Simulation summary

crystal; symmetry; case; functional; result
Re₂S₃Se; P3m1; -; optB88-vdW; "C33 62.84 GPa; C44 15.69 GPa; Poisson's ratio (Voigt–Reuss–Hill average) 0.343"
PbZrO2Se; P4/mmm; on the lattice of BaZrO2Se; PBE; "C33 156.6 GPa; C44 25.99 GPa; Poisson's ratio (Voigt–Reuss–Hill average) 0.262; longitudinal wave velocity of the polycrystalline aggregate 4.700 km s⁻¹; aggregate shear-wave velocity V_S 2.668 km s⁻¹; elastic-constant Debye temperature T_D 323.9 K"
InScO₃; R3c; -; PBEsol; "C33 229.0 GPa; C44 71.18 GPa; Poisson's ratio (Voigt–Reuss–Hill average) 0.323; longitudinal wave velocity of the polycrystalline aggregate 6.897 km s⁻¹; aggregate shear-wave velocity V_S 3.528 km s⁻¹; elastic-constant Debye temperature T_D 511.1 K"
Ga₂TeSe; R3m; -; PBE+D3(BJ); "C33 35.42 GPa; C44 12.06 GPa; Poisson's ratio (Voigt–Reuss–Hill average) 0.235"
Sn₂S₂SeTe; P3m1; -; PBE+D3(BJ); "C33 32.03 GPa; C44 12.73 GPa; Poisson's ratio (Voigt–Reuss–Hill average) 0.299"
Ga3Al3PAs5; P3m1; -; r²SCAN; "C33 158.0 GPa; C44 41.63 GPa; Poisson's ratio (Voigt–Reuss–Hill average) 0.248; theoretical Vickers hardness (H_v, empirical model) 7.121 GPa; longitudinal wave velocity of the polycrystalline aggregate 5.735 km s⁻¹; aggregate shear-wave velocity V_S 3.321 km s⁻¹"
InP; R-3m; -; PBE; "C33 131.3 GPa; C44 25.57 GPa"
Al₂GaN₃; P3m1; -; PBE; "C33 407.9 GPa; C44 97.64 GPa"